First-principles data

Crystal	System	Functional	Remark	Result
dissociation of adsorbed Rh(C₂H₅)Cl₂ into adsorbed Rh(C₂H₄)Cl₂ and H on the Al/Rh-terminated RhAl(110) surface	-	harmonic transition-state theory on r²SCAN+rVV10//rev-vdW-DF2	the same calculation in rev-vdW-DF2 missed its lab check on barriers	log10 of the rate constant of the forward reaction in s⁻¹ at 200 °C 5.4; log10 of the rate constant of the forward reaction in s⁻¹ at 300 °C 6.8; log10 of the rate constant of the forward reaction in s⁻¹ at 400 °C 7.8; log10 of the site-normalized backward rate constant in s⁻¹ at unit coverages, 300 °C 3.0
H-transfer step from adsorbed CH₂CH(CH₂)O to the Mo(111) surface, CH₂CH(CH₂)O* → CH₂CH(CH)O* + H*	-	harmonic transition-state theory on RPBE//rev-vdW-DF2	-	log10 of the rate constant of the forward reaction in s⁻¹ at 200 °C 3.5; log10 of the rate constant of the forward reaction in s⁻¹ at 300 °C 5.1; log10 of the rate constant of the forward reaction in s⁻¹ at 400 °C 6.2; log10 of the site-normalized backward rate constant in s⁻¹ at unit coverages, 300 °C 4.4
reaction Ta((CH3)3CN)(N(CH3)2)3* → Ta(CH3C(CH2)(CH3)N)(N(CH3)2)3* + H* on Al-terminated Al3Ta(110)	-	harmonic transition-state theory on optB88-vdW//rev-vdW-DF2	the same calculation in rev-vdW-DF2 missed its lab check on barriers	log10 of the rate constant of the forward reaction in s⁻¹ at 200 °C -0.8; log10 of the rate constant of the forward reaction in s⁻¹ at 300 °C 1.6; log10 of the rate constant of the forward reaction in s⁻¹ at 400 °C 3.3; log10 of the site-normalized backward rate constant in s⁻¹ at unit coverages, 300 °C 1.8; log10 of the reactive sticking coefficient at 300 °C 0.0
decomposition of HCOOH* to COOH* + H* on the (0001) surface of ruthenium precovered with ethylbenzene at 1.3 molecules per square nanometer	1.59 nm² cell, PhEt: ethylbenzene	harmonic transition-state theory on RPBE//rev-vdW-DF2	-	log10 of the rate constant of the forward reaction in s⁻¹ at 200 °C 4.1; log10 of the rate constant of the forward reaction in s⁻¹ at 300 °C 5.5; log10 of the rate constant of the forward reaction in s⁻¹ at 400 °C 6.5; log10 of the site-normalized backward rate constant in s⁻¹ at unit coverages, 300 °C -1.7
the reaction CF3C(O)2CHC(CF3)O* → CHC(CF3)O* + CF3C(O)O* on Rh(211)	-	harmonic transition-state theory on rev-vdW-DF2	this method missed its lab check on barriers	log10 of the rate constant of the forward reaction in s⁻¹ at 200 °C 7.9; log10 of the rate constant of the forward reaction in s⁻¹ at 300 °C 8.9; log10 of the rate constant of the forward reaction in s⁻¹ at 400 °C 9.7; log10 of the site-normalized backward rate constant in s⁻¹ at unit coverages, 300 °C -2.2
the reaction CCCCC* → CCC* + C2* on Si-terminated CoSi2(111)	-	harmonic transition-state theory on r²SCAN+rVV10//rev-vdW-DF2	the same calculation in rev-vdW-DF2 missed its lab check on barriers; the surface itself rearranges	log10 of the rate constant of the forward reaction in s⁻¹ at 200 °C -3.9; log10 of the rate constant of the forward reaction in s⁻¹ at 300 °C -0.8; log10 of the rate constant of the forward reaction in s⁻¹ at 400 °C 1.3; log10 of the site-normalized backward rate constant in s⁻¹ at unit coverages, 300 °C 4.1
Mo(HF)(NH)* → Mo(NH)* + HF* on the Mo/N-terminated β-Mo₂N(001) surface	-	harmonic transition-state theory on r²SCAN+rVV10//rev-vdW-DF2	the same calculation in rev-vdW-DF2 missed its lab check on barriers	log10 of the rate constant of the forward reaction in s⁻¹ at 200 °C 8.3; log10 of the rate constant of the forward reaction in s⁻¹ at 300 °C 9.1; log10 of the rate constant of the forward reaction in s⁻¹ at 400 °C 9.7
elementary step cyclo[C(CHCH₂)CHCHCHCH]* + O* -> cyclo[C(CHCH)CHCHCHCH]* + OH* on the Ni(111) surface	-	harmonic transition-state theory on optB88-vdW//rev-vdW-DF2	the same calculation in rev-vdW-DF2 missed its lab check on barriers	log10 of the forward rate coefficient in s⁻¹ per surface site at 200 °C, for unit coverages of the reactants 0.8; log10 of the forward rate coefficient in s⁻¹ per surface site at 300 °C, for unit coverages of the reactants 2.9; log10 of the forward rate coefficient in s⁻¹ per surface site at 400 °C, for unit coverages of the reactants 4.5; log10 of the site-normalized backward rate constant in s⁻¹ at unit coverages, 300 °C 4.8